Calculated properties

- Bi2AuF12 [P-1, no. 2]: r²SCAN+rVV10 electrons per atom (filled shells, F 2p) 5.5, band centre from the valence band top (filled shells, F 2p) -3.31 eV